Calculated properties

| Crystal | Space group | Case | Functional | Result |
|---|---|---|---|---|
| Be₃AlN₃ | P6₃/mmc | temperature: 300, grain: 20 | Boltzmann equation in r2SCAN | r2SCAN BTE lattice thermal conductivity at room temperature, averaged over x, y and z 24.06 W/m·K; lattice thermal conductivity along the least conductive direction at room temperature (BTE, r2SCAN) 16.95 W/m·K; lattice thermal conductivity anisotropy ratio κ_max/κ_min at room temperature (BTE, r2SCAN) 1.63; r2SCAN BTE mode-averaged phonon linewidth normalized by frequency at room temperature 1.40 %; proportion of κ_L due to wave-like phonon tunnelling at room temperature (Boltzmann equation, r2SCAN) 3.00 %; isotropically averaged lattice contribution to the thermal conductivity for a crystallite size of 20 nm at room temperature (DFT, r2SCAN) 12.3 W/m·K |
| TlRh₅S₈ | P1̄ | temperature: 300 | Boltzmann equation in r2SCAN | r2SCAN BTE lattice thermal conductivity at room temperature, averaged over x, y and z 2.04 W/m·K; lattice thermal conductivity along the least conductive direction at room temperature (BTE, r2SCAN) 1.03 W/m·K; lattice thermal conductivity anisotropy ratio κ_max/κ_min at room temperature (BTE, r2SCAN) 3.77; r2SCAN BTE mode-averaged phonon linewidth normalized by frequency at room temperature 2.04 %; proportion of κ_L due to wave-like phonon tunnelling at room temperature (Boltzmann equation, r2SCAN) 13.22 % |